Al2O3 (amorphous), reaction Al-O + H2O → Al-OH + H-O of one molecule with one Al-O bond, for one 1.95 Å Al–O linkage taken as typical, its attacked Al having 5 bonds to O and its outgoing O bridging 3 Al at 98° and 121° to the linkage, computed at the transition state / r2SCAN+rVV10 (remark: a learned potential made the glass; other bonds change too) / distance of the departing oxygen atom from the attacked aluminum atom: 3.04 Å / Al–O distance (attacked atom to the molecule's O): 1.95 Å / distance between the O of the molecule and the transferred H: 0.98 Å / internuclear distance r from the migrating H to the leaving-group O: 1.69 Å